Computed values

Within HSE06+D3(BJ), C6H2Br4 (P2_1/c, #14) (constrained to the C6H2Cl4 lattice) is found to have a calculated minimum direct energy gap of 4.375 eV.
Within PBEsol, ordered Cd0.75Zn0.25S0.25Se0.75 (P3m1, #156) is found to have a calculated minimum direct energy gap of 0.502 eV.
Within DD-r2SCANH, In3Al3P4As2 (P3m1, #156) (biaxial ε∥ = +3%, (0001) plane) is found to have a calculated minimum direct energy gap of 1.798 eV.
Within PBEsol, SrCaFeN2 (C2/m, #12) is found to have a calculated minimum direct energy gap of 0.558 eV.
PbHfN2O8 (P-3, #147) was studied in r²SCAN, where its calculated minimum direct energy gap equals 4.340 eV.
Within r2SCAN+D3(BJ), silver cyanide (P6mm, #183) (remark: doubtful: it relaxed to a cell whose proportions differ from the given one's by over 8%) is found to have a calculated minimum direct energy gap of 2.542 eV.
cubic spinel germanium nitride (biaxial ε∥ = -0.8%, (110) plane) was studied in r²SCAN, where its calculated minimum direct energy gap equals 2.638 eV.
Within PBEsol, calcium carbide (I4/mmm, #139) (biaxial ε∥ = +3%, (001) plane) is found to have a calculated minimum direct energy gap of 2.378 eV.
Within optB86b-vdW, InGa2Al3As6 (P3m1, #156) is found to have a calculated minimum direct energy gap of 0.244 eV.
wurtz-stannite MgCu2SiSe4 (uniaxial strain ∥ [010]: +0.5%) was studied in BEEF-vdW, where its calculated minimum direct energy gap equals 1.034 eV.
Within RS-DDH, CsBrI6 (C2/m, #12) is found to have a calculated minimum direct energy gap of 2.169 eV.
Within HSE06+D3(BJ), ordered BiInSe2Te0.25S0.75 (Pm, #6) is found to have a calculated minimum direct energy gap of 0.950 eV.
Within SCC-DFTB+LJ (tight binding), C20H18 (C2, #5) ((001) in-plane biaxial strain of +3.6%, no out-of-plane cell relaxation) is found to have a calculated minimum direct energy gap of 3.734 eV.
Within evGW0@PBEsol, InSiTe3 (C2/m, #12) is found to have a calculated minimum direct energy gap of 1.090 eV.
Within r²SCAN, AuPF6 (C2/c, #15) (remark: doubtful: it relaxed to a cell whose proportions differ from the given one's by over 8%) is found to have a calculated minimum direct energy gap of 2.540 eV.
Within r²SCAN, NaNbWO6 (P-42_1m, #113) (biaxial ε∥ = -0.5%, (001) plane) is found to have a calculated minimum direct energy gap of 2.831 eV.
Within r2SCAN+D3(BJ), C3H20N4O10 (Fmm2, #42) (at 2 GPa) is found to have a calculated minimum direct energy gap of 5.723 eV.
Within HSE06, Zn2STe (I-42d) is found to have a calculated minimum direct energy gap of 2.418 eV.
monoclinic benzene (C6H6) was studied in r2SCANh, where its calculated minimum direct energy gap equals 5.285 eV.
Within rVV10, C4H9NO2Se (P-1, #2) (ε = +1% along [010], all other strain components zero) is found to have a calculated minimum direct energy gap of 3.700 eV.
Within WC, SrNS4 (P-1, #2) is found to have a calculated minimum direct energy gap of 0.278 eV.
Cs2PbF2Br4 (I4/mmm) (on the lattice of Cs2PbF2Cl4) was studied in Hartree-Fock, where its calculated minimum direct energy gap equals 7.854 eV.
BaLa2O4 (Cmcm, #63) (uniaxial strain ∥ [100]: -0.75%) was studied in GW (G₀W₀@r2SCAN), where its calculated minimum direct energy gap equals 3.952 eV.
Within HSE06, BaMg2O3 (Immm, #71) is found to have a calculated minimum direct energy gap of 4.942 eV and a hole conductivity effective mass (directional harmonic mean) of 0.891 m_0.
Within HSE06+D3, C17H15NO4 (P1) is found to have a calculated minimum direct energy gap of 3.647 eV.
Within PBE0, C4H4As8 (P2_1/c, #14) is found to have a calculated minimum direct energy gap of 1.741 eV.
KLaTi2O6 (Amm2) (on the lattice of KLaZr2O6) was studied in HSE06, where its calculated minimum direct energy gap equals 4.418 eV.
Experiment gives ZnSe (F-43m) a band gap of 2.67 eV (300 K, direct). Experiment gives ZnSe (zincblende, F-43m) a hole mass of 0.6 m_e (300 K). zinc selenide (P4_2/mnm, #136) was studied in HSE06, where its calculated minimum direct energy gap equals 2.471 eV and its hole conductivity effective mass (directional harmonic mean) equals 0.373 m_0.
Within TPSS, YScN2 (R-3m, #166) (remark: doubtful: the gap is so narrow that the bands may be crossed or inverted) is found to have a calculated minimum direct energy gap of 0.712 eV.
PdZnC4N4 (P4_2/mcm, #132) (at 3 GPa) was studied in HSE06, where its calculated minimum direct energy gap equals 5.383 eV.
Within EV93, CaH2F4 (Fddd, #70) is found to have a calculated minimum direct energy gap of 8.409 eV.
Within HSE06, MgPbZnSe3 (P6_3mc, #186) (at 6 GPa) is found to have a calculated minimum direct energy gap of 1.998 eV and a hole conductivity effective mass (directional harmonic mean) of 0.512 m_0.